Calculated properties

[DFT-r2SCAN] a-InGaZnO4 obtained at a quenching rate of 270 K ps⁻¹, O atom (bonded to 2 In and 1 Ga; 3.21 Å from the defect) at interstitial H (charge -1; as H on metal; nearest metals Ga at 1.7 Å, Zn at 1.8 Å, Zn at 2.6 Å, In at 3.0 Å and Ga at 3.1 Å) (remark: not checked against measurements; a learned potential made the glass; usually not the lowest form at this charge; without the cell's charged background, about 0.2 eV higher per unit of positive charge; with the core hole its sign may differ): ΔEB(O 1s, initial state) with respect to the pristine-film O average = -0.37 eV, initial-state O 1s core-level binding energy shift relative to the same atom in the defect-free structure = -0.09 eV
[DFT-r2SCAN] amorphous In-Ga-Zn oxide (In:Ga:Zn = 1:1:2), O atom (of a hydroxyl; neighbours Zn at 1.94 Å (which has 4 O), Zn at 2.14 Å (5 O), Zn at 2.16 Å (4 O); H at 0.967 Å; 0.97 Å from the defect) at interstitial H (charge +1; as a hydroxyl; nearest metals Zn at 2.5 Å, Zn at 2.6 Å, Zn at 2.6 Å, Zn at 2.9 Å and Zn at 3.0 Å) (remark: not checked against measurements; a learned potential made the glass; includes a lasting rearrangement of the glass; without the cell's charged background, about 0.2 eV higher per unit of positive charge; with the core hole its sign may differ): ΔEB(O 1s, initial state) with respect to the pristine-film O average = 1.19 eV, initial-state O 1s core-level binding energy shift relative to the same atom in the defect-free structure = 1.19 eV
[DFT-r2SCAN] amorphous multicomponent oxide with In, Ga and Zn cations in a mole ratio of 1:3:2, O atom (of a hydroxyl; neighbours Zn at 2.08 Å (which has 5 O), In at 2.27 Å (6 O), In at 2.32 Å (6 O); H at 0.971 Å; 0.97 Å from the defect) at interstitial H (charge +1; as a hydroxyl; nearest metals Zn at 2.4 Å, In at 2.5 Å, In at 2.8 Å, Ga at 2.9 Å and Zn at 2.9 Å) (remark: not checked against measurements; a learned potential made the glass; without the cell's charged background, about 0.2 eV higher per unit of positive charge; with the core hole its sign may differ): ΔEB(O 1s, initial state) with respect to the pristine-film O average = 1.02 eV, initial-state O 1s core-level binding energy shift relative to the same atom in the defect-free structure = 1.68 eV
[DFT-r2SCAN] amorphous multicomponent oxide with In, Ga and Zn cations in a mole ratio of 4:1:1, O atom (bonded to 2 In and 1 Zn; to 3 In and 1 Zn without the defect; 2.56 Å from the defect) at interstitial H (charge -1; as H on metal; nearest metals In at 1.8 Å, In at 2.5 Å, In at 2.9 Å, Zn at 3.3 Å and Zn at 3.5 Å) (remark: not checked against measurements; a learned potential made the glass; usually not the lowest form at this charge; includes a lasting rearrangement of the glass; without the cell's charged background, about 0.2 eV higher per unit of positive charge; with the core hole its sign may differ): ΔEB(O 1s, initial state) with respect to the pristine-film O average = -0.28 eV, initial-state O 1s core-level binding energy shift relative to the same atom in the defect-free structure = -0.70 eV
[DFT-r2SCAN] amorphous multicomponent oxide with In, Ga and Zn cations in a mole ratio of 1:1:4, O atom (bonded to 2 In, 1 Ga and 1 Zn; 3.18 Å from the defect) at an O vacancy (charge 0; the missing O was bonded to 1 Ga and 3 Zn; nearest metals Zn at 1.5 Å, Ga at 1.6 Å, Zn at 2.2 Å, Zn at 2.6 Å and Zn at 2.8 Å) (remark: not checked against measurements; a learned potential made the glass; includes a lasting rearrangement of the glass; with the core hole its sign may differ): ΔEB(O 1s, initial state) with respect to the pristine-film O average = 0.18 eV, initial-state O 1s core-level binding energy shift relative to the same atom in the defect-free structure = -0.42 eV
[DFT-r2SCAN] amorphous multicomponent oxide with In, Ga and Zn cations in a mole ratio of 4:2:3, O atom (of a hydroxyl; neighbours In at 2.14 Å (which has 6 O), In at 2.20 Å (6 O); H at 0.983 Å; 0.98 Å from the defect) at interstitial H (charge -1; as a hydroxyl; nearest metals Zn at 2.5 Å, In at 2.5 Å, In at 2.5 Å, In at 2.7 Å and Zn at 2.9 Å) (remark: not checked against measurements; a learned potential made the glass; it may ionize in a larger cell; metals trap two of the electrons, and in HSE06 such forms are almost never as stable as charge +1; without the cell's charged background, about 0.2 eV higher per unit of positive charge; with the core hole its sign may differ): ΔEB(O 1s, initial state) with respect to the pristine-film O average = 0.72 eV, initial-state O 1s core-level binding energy shift relative to the same atom in the defect-free structure = 0.82 eV